Calculated properties

When Zr3NiRuRhIn3 (P-6) is calculated with r²SCAN, the Allen-Dynes logarithmic average frequency ωln calculated with the r2SCAN functional is 9.5 meV, the defect-free London length λL with the r2SCAN functional is 114 nm, the intrinsic coherence length ξ0 from r²SCAN is 33 nm, the relative width of the superconducting gap distribution on the Fermi surface (r2SCAN functional) is 44 % and the λ⟨ω²⟩ (r2SCAN) is 160 meV².